Computed values

With r2SCAN, quasi-harmonic to first order, we obtain for BaMgSi (space group P4/nmm) a c-axis CTE at 300 K (r2SCAN) of 13.4 ppm/°C.